Simulation summary

r2SCAN meta-GGA gives bcc Mo Σ5 (001) twist grain boundary containing Nb (substituting on the most compressed Mo site, one solute atom per 0.99 nm²) (remark: this method missed its lab check) a dopant or impurity segregation energy, bulk Mo substitutional site as zero (negative if trapped) of 0.27 eV. r2SCAN meta-GGA predicts that rhenium at the coincidence-lattice interface of molybdenum (110) with the (0001) face of β-phase Si3N4 (one solute atom per 1.05 nm², matched at 15:2 surface cells, rotated by 19.5°, Si3N4 strained by 3.6% and 1.5%) (remark: not checked against measurements; an idealized interface, with no sites tried inside the Si3N4) has a minimum segregation energy over all sites, relative to a substitutional site in bulk Mo (negative if bound) of -0.45 eV. DFT (PBEsol) gives W at the Mo(110)/TiN(111) coincidence interface with N-terminated TiN (one solute atom per 0.98 nm², matched at 14:13 surface cells, rotated by 0.8°, TiN strained by 0.2% and -2.7%) (remark: not checked against measurements; an idealized interface, with no sites tried inside the TiN) a minimum segregation energy over all sites, relative to a substitutional site in bulk Mo (negative if bound) of 0.01 eV. r2SCAN meta-GGA gives interfacial P in the Mo(110)/Ta-TaN(0001) coincidence interface (Ta-terminated TaN, WC structure type) (substituting on the most open Mo site, one solute atom per 1.05 nm², matched at 15:14 surface cells, rotated by 0.4°, TaN strained by 1.4% and -0.7%) (remark: not checked against measurements; an idealized interface, with no sites tried inside the TaN) a dopant or impurity segregation energy, bulk Mo substitutional site as zero (negative if trapped) of -0.39 eV.